First-principles data

| formula | system | functional | remark | result |
|---|---|---|---|---|
| dehydrated amorphous SiO2 with strained, exposed Si sites and 1.4 free OH/nm² | N atom (bonded to 2 C and Si, and to Si of the surface) of intact adsorbed SiH(NMe2)3, adsorbed at a surface density of 0.69 × 10¹⁴ per cm² | PBEsol ΔSCF on r²SCAN+rVV10 geometries | its lab check passed, but had no case like this; one small patch, and a learned potential made the glass; the surface is metastable, as it has a lower form; at best metastable, as a reacted form is lower | core-level N 1s binding energy (from the vacuum level of the adsorbate-free surface, calibrated to one measured line) 406.27 eV |
| hydroxylated hexagonal La2O3(0001) (10.0 OH/nm²) | N atom (in C7H12NOZr; bonded to 2 C and Zr; accepting an H bond from O) of the adsorbed product of the step O-Zr(C5H5)(NMe2)2* + H2O → O-Zr(C5H5)(NMe2)(OH)* + HNMe2 (earlier: ZrCp(NMe2)3 binds at O-H and loses NMe2 as HNMe2), adsorbed at a surface density of 0.83 × 10¹⁴ per cm² | r²SCAN ΔSCF on r²SCAN+rVV10 geometries | its lab check passed, but had no case like this; one of several forms of this termination; the surface is metastable, as it has a lower form; the product may have lower forms; a little less sure, as it converged slowly | core-level N 1s binding energy (from the vacuum level of the adsorbate-free surface, calibrated to one measured line) 400.91 eV |
| TiN(111)/orthorhombic Hf0.5Zr0.5O2/TiN(111) stack | N atom (bonded to 6 Ti at 2.06 to 2.13 Å; 3.0 Å from the defect's centre; 1.2 Å into the electrode from the electrode's outer plane that the polarization points towards) at O on N's site (1.2 Å into the electrode from the electrode's outer plane that the polarization points towards) in a stack | LAK ΔSCF on r²SCAN geometries | atoms' shifts narrowly missed their lab check; one small model of the interface; the stack's own moments are left out | core-level N 1s binding energy (from the Fermi level, calibrated to one measured line) 397.55 eV; core-level N 1s binding-energy shift (relative to the mean line inside the electrode without the defect) 0.57 eV |
| clean (0001) surface of ruthenium | N atom (bonded to 2 C and Ta) of intact adsorbed Ta(NtBu)(NEt2)3, adsorbed at a surface density of 0.63 × 10¹⁴ per cm² | RPBE ΔSCF on r²SCAN+rVV10 geometries | its lab check passed, but had no case like this | core-level N 1s binding energy (from the Fermi level, calibrated to one measured line) 397.73 eV |
| bare Si(100), with buckled dimers (p(2×2)) | N atom (in C4H12NSi; bonded to 2 C and Si, and to Si of the surface) of reacted SiH2(NEt2)2 (split into C4H12NSi (on Si) and C4H10N (on Si)), coverage 0.42 per nm² | HSE06 ΔSCF on r²SCAN+rVV10 geometries | its lab check passed, but had no case like this; other products may be lower | core-level N 1s binding energy (from the vacuum level of the adsorbate-free surface, calibrated to one measured line) 405.21 eV |
| bare AlN(10-10) | surface N atom (bonded to 3 Al, and to Ge of the adsorbate; level with the adsorbate-free surface's top heavy atom) beside reacted GeH4 (split into GeH3 (on N) and H (on Al)), coverage 1.08 per nm² | r²SCAN ΔSCF on r²SCAN+rVV10 geometries | its lab check passed, but had no case like this; other products may be lower | core-level N 1s binding energy (from the vacuum level of the adsorbate-free surface, calibrated to one measured line) 402.04 eV; core-level N 1s binding-energy shift (relative to the substrate's own line) 0.93 eV; initial-state part of the N 1s shift (relative to the substrate's own line) 0.78 eV; final-state (screening) part of the N 1s shift (relative to the substrate's own line) 0.15 eV |
| ZrO2(-111) (monoclinic, hydroxylated, bridging OH at 4.5 nm⁻²) | N atom (bonded to 3 C, and to Zr of the surface) of intact adsorbed NEt3, adsorbed at a surface density of 0.75 × 10¹⁴ per cm² | r²SCAN ΔSCF on r²SCAN+rVV10 geometries | its lab check passed, but had no case like this | core-level N 1s binding energy (from the vacuum level of the adsorbate-free surface, calibrated to one measured line) 404.00 eV |
| W(110)/amorphous HfO2/W(110) with an excess of 6.2 O atoms nm⁻² | added N atom (bonded to 3 W at 2.00 to 2.16 Å and 1 Hf at 2.10 Å; 1.3 Å outside the electrode's outer plane) at N on O's site (1.3 Å outside the electrode's outer plane) in a stack | PBEsol ΔSCF on r²SCAN geometries | atoms' shifts narrowly missed their lab check; one small model of the interface; the stack has a lower, rebuilt form; the oxide's binding energies are probably too high | core-level N 1s binding energy (from the Fermi level, calibrated to one measured line) 397.14 eV |
| bare (0001) β-Si3N4 | N atom (in C10H29N5Ta; bonded to 2 C and Ta, and to Si of the surface; N-C 1.48 to 1.49 Å, N-Ta 2.58 Å, N-surface Si 1.80 Å) of reacted Ta(NMe2)5 (split into C8H23N4Ta (on N and Si), H (on N) and C2H6N (on Si)), adsorbed at a surface density of 0.67 × 10¹⁴ per cm² | HSE06 ΔSCF on r²SCAN+rVV10 geometries | its lab check passed, but had no case like this; the surface is metastable, as it has a lower form; other products may be lower | core-level N 1s binding energy (from the vacuum level of the adsorbate-free surface, calibrated to one measured line) 404.95 eV; core-level N 1s binding-energy shift (relative to the substrate's own line) 2.29 eV |
| bare (-111) surface of monoclinic HfO2 | N atom (in C2H6N; bonded to 2 C, and to Hf of the surface) of the adsorbed product of the step Ta(NMe2)5 → Ta(NMe2)4* + NMe2*, adsorbed at a surface density of 0.76 × 10¹⁴ per cm² | r²SCAN ΔSCF on r²SCAN+rVV10 geometries | its lab check passed, but had no case like this; the product may have lower forms | core-level N 1s binding energy (from the vacuum level of the adsorbate-free surface, calibrated to one measured line) 402.17 eV |
| amorphous Al2O3 on amorphous InGaZnO4 | added N atom (bonded to 1 N at 1.35 Å, 1 Al at 2.01 Å, 1 Zn at 2.03 Å and 1 In at 2.18 Å; 0.1 Å into the amorphous InGaZnO4 from the interface) at an O vacancy with 2 N in place of 2 O beside it (charge +3; spin moment 1 μB; 0.5 Å into the amorphous Al2O3 from the interface) in a stack | r²SCAN ΔSCF on HSE06 geometries | atoms' shifts narrowly missed their lab check; one small model of the interface; the mean of any spin-split line; includes a wider rearrangement of the stack; an unsure alignment; atoms move off their sites | core-level N 1s binding energy (from the valence band maximum of amorphous InGaZnO4, calibrated to one measured line) 396.97 eV |
| bare amorphous Al2O3 | N atom (bonded to 2 C, and to Al of the surface) of intact adsorbed pyridine, coverage 0.90 per nm² | PBEsol ΔSCF on r²SCAN+rVV10 geometries | one small patch, and a learned potential made the glass; a bond of the surface opens; less sure, as electrons probably drifted into a level that the hole pulls down | core-level N 1s binding energy (from the vacuum level of the adsorbate-free surface, calibrated to one measured line) 406.75 eV |
| bare Ge(100), with buckled dimers (p(2×2)) | N atom (in C8H24N4Ta; bonded to 2 C and Ta, and to Ge of the surface) of the adsorbed product of the step Ta(NMe2)5 → Ta(NMe2)4* + NMe2*, coverage 0.78 per nm² | HSE06 ΔSCF on r²SCAN+rVV10 geometries | its lab check passed, but had no case like this; the product may have lower forms | core-level N 1s binding energy (from the vacuum level of the adsorbate-free surface, calibrated to one measured line) 404.35 eV |
| Si0.5Ge0.5(100), with OH on each dimer's Si and H on its Ge, on alternate sides of the row | N atom (in C6H18N3Ti; bonded to 2 C and Ti; one of 3 alike) of the adsorbed product of the step O-H* + Ti(NMe2)4 → O-Ti(NMe2)3* + HNMe2, coverage 0.82 per nm² | r²SCAN ΔSCF on r²SCAN+rVV10 geometries | its lab check passed, but had no case like this; one random arrangement of the alloy; the product may have lower forms | core-level N 1s binding energy (from the vacuum level of the adsorbate-free surface, calibrated to one measured line) 402.35 eV |
| bare, unpassivated (100) TiN | N atom (in C2H6N; bonded to 2 C, and to 2 Ti of the surface) of the adsorbed product of the step Hf(NMe2)3* → Hf(NMe2)2* + NMe2* (earlier: Hf(NMe2)4 dissociates at its bond to NMe2), adsorbed at a surface density of 0.86 × 10¹⁴ per cm² | r²SCAN ΔSCF on r²SCAN+rVV10 geometries | its lab check passed, but had no case like this; the program warned about the relaxation's electronic state; the product may have lower forms | core-level N 1s binding energy (from the Fermi level, calibrated to one measured line) 397.84 eV; core-level N 1s binding-energy shift (relative to the substrate's own line) 0.62 eV; initial-state part of the N 1s shift (relative to the substrate's own line) -0.20 eV; final-state (screening) part of the N 1s shift (relative to the substrate's own line) 0.82 eV |
| uncovered, distorted (100) face of TaN in its cubic phase | surface N atom (bonded to 3 Ta, and to W of the adsorbate; 0.7 Å above the adsorbate-free surface's top heavy atom) beside intact adsorbed W(NtBu)2(NMe2)2, adsorbed at a surface density of 0.65 × 10¹⁴ per cm² | PBEsol ΔSCF on r²SCAN+rVV10 geometries | its lab check passed, but had no case like this; the thin slab distorts; the surface is metastable, as it has a lower form; the slab is probably too thin, so it may be 0.4 eV off; at best metastable, as a reacted form is lower; a bond of the surface opens | core-level N 1s binding energy (from the Fermi level, calibrated to one measured line) 397.24 eV; core-level N 1s binding-energy shift (relative to the substrate's own line) -1.40 eV |
| non-crystalline Al2O3 layer over a non-crystalline In3GaZn2O8 underlayer | added N atom (bonded to 4 In at 2.09 to 2.17 Å; 6.8 Å into the amorphous In3GaZn2O8 from the interface) at an O vacancy with added N (charge -1; 6.8 Å into the amorphous In3GaZn2O8 from the interface) in a stack | PBEsol ΔSCF on HSE06 geometries | atoms' shifts narrowly missed their lab check; one small model of the interface; includes a wider rearrangement of the stack | core-level N 1s binding energy (from the valence band maximum of amorphous In3GaZn2O8, calibrated to one measured line) 394.92 eV |
| amorphous HfO2 on amorphous InGa3Zn2O8 | added N atom (bonded to 1 N at 1.25 Å and 2 Ga at 1.88 to 1.92 Å; 1.1 Å into the amorphous InGa3Zn2O8 from the interface) at an O vacancy with 2 N in place of 2 O beside it (charge +6; 0.5 Å into the amorphous InGa3Zn2O8 from the interface) in a stack | r²SCAN ΔSCF on HSE06 geometries | atoms' shifts narrowly missed their lab check; one small model of the interface; includes a wider rearrangement of the stack; an unsure alignment; atoms move off their sites; the defect has rebonded away from its first site; a final state kept from drawing electrons into an empty level | core-level N 1s binding energy (from the valence band maximum of amorphous InGa3Zn2O8, calibrated to one measured line) 398.07 eV |
| clean (0001) surface of titanium | N atom (in H3N2; bonded to 2 H and N, and to Ti of the surface) of the adsorbed product of the step N2H4 → NHNH2* + H* (N2H4 dissociates at a bond to H), adsorbed at a surface density of 0.84 × 10¹⁴ per cm² | PBEsol ΔSCF on r²SCAN+rVV10 geometries | its lab check passed, but had no case like this; the product may have lower forms | core-level N 1s binding energy (from the Fermi level, calibrated to one measured line) 400.50 eV |
| bare, unpassivated (10-10) GaN | surface N atom (bonded to 3 Ga, and to C of the adsorbate; level with the adsorbate-free surface's top heavy atom) beside reacted W(CO)6 (split into C6O5W (on Ga and N) and O (on Ga)), adsorbed at a surface density of 1.01 × 10¹⁴ per cm² | PBEsol ΔSCF on r²SCAN+rVV10 geometries | its lab check passed, but had no case like this; other products may be lower | core-level N 1s binding energy (from the vacuum level of the adsorbate-free surface, calibrated to one measured line) 403.01 eV; core-level N 1s binding-energy shift (relative to the substrate's own line) 0.93 eV |
| SiO2/4H-SiC(11-20) structure after nitridation | N atom (bonded to 1 H at 1.03 Å and 3 Si at 1.88 to 1.90 Å; bonded to the added H; 0.8 Å into the 4H-SiC from the interface) at interstitial H (charge +1; at the interface) in a stack | HSE06 ΔSCF | atoms' shifts narrowly missed their lab check; one small model of the interface | core-level N 1s binding energy (from the valence band maximum of 4H-SiC, calibrated to one measured line) 398.85 eV |
| clean (111) surface of palladium | N atom (bonded to 2 C and Hf, and to Pd of the surface; one of 3 alike) of intact adsorbed HfCp(NMe2)3, adsorbed at a surface density of 0.95 × 10¹⁴ per cm² | RPBE ΔSCF on r²SCAN+rVV10 geometries | its lab check passed, but had no case like this | core-level N 1s binding energy (from the Fermi level, calibrated to one measured line) 398.50 eV |
| bare W(110) | N atom (bonded to 2 C and Zr) of intact adsorbed Zr(NMe2)4, coverage 0.88 per nm² | PBEsol ΔSCF on r²SCAN+rVV10 geometries | its lab check passed, but had no case like this; at best metastable, as a reacted form is lower; the hole is probably overscreened in this small cell; a charge-transfer final state, so the main line may lie higher | core-level N 1s binding energy (from the Fermi level, calibrated to one measured line) 398.26 eV |
| Ir(111)-(2×2) with 0.25 ML of O in fcc sites | N atom (in C4H12N2Si; bonded to 2 C and Si, and to Ir of the surface) of reacted SiH2(NMe2)2 (split into C4H12N2Si (on Ir and O), H (on O) and H (on Ir)), adsorbed at a surface density of 0.98 × 10¹⁴ per cm² | RPBE ΔSCF on r²SCAN+rVV10 geometries | its lab check passed, but had no case like this; other products may be lower | core-level N 1s binding energy (from the Fermi level, calibrated to one measured line) 398.89 eV |